DFT results

## (001)-oriented polar orthorhombic Hf$_{0.5}$Zr$_{0.5}$O$_2$ (space group Pca2_1) between short-circuited oxygen-terminated RuO$_2$(100) electrodes, 8 cation planes thick, ordered alloy, rutile RuO2 strained to fit the film, abrupt single-domain model, polarization counted from cubic fluorite, with 1/2 O added and 1/2 H added for each outermost cation at its top interface, polarized toward the top interface, at the interface that the polarization points away from
r2SCAN+rVV10 results
remark: not checked against measurements
N$_{contacts}$/A for O(film)–Ru(electrode): 7.6 per nm²
shortest O(film)–Ru(electrode) distance: 1.78 Å
mean contact distance between the film's oxygen and the electrode's ruthenium atoms: 1.88 Å
N$_{contacts}$/A for Hf(film)–O(electrode): 6.3 per nm²
shortest Hf(film)–O(electrode) distance: 2.16 Å
mean contact distance between the film's hafnium and the electrode's oxygen atoms: 2.38 Å

## a shorted capacitor of polar (Pca21) Hf0.5Zr0.5O2 (111) between Ru(0001) electrodes, 6 cation planes thick, ordered alloy, hcp Ru strained to fit the film, abrupt single-domain model, polarization counted from cubic fluorite, with Zr in place of all the outermost cations at its top interface, polarized toward the top interface, at the interface that the polarization points toward
r2SCAN+rVV10 results
remark: not checked against measurements
N$_{contacts}$/A for O(film)–Ru(electrode): 6.6 per nm²
shortest O(film)–Ru(electrode) distance: 2.03 Å
mean contact distance between the film's oxygen and the electrode's ruthenium atoms: 2.09 Å
N$_{contacts}$/A for Zr(film)–Ru(electrode): 30.9 per nm²
shortest Zr(film)–Ru(electrode) distance: 2.97 Å
mean contact distance between the film's zirconium and the electrode's ruthenium atoms: 3.36 Å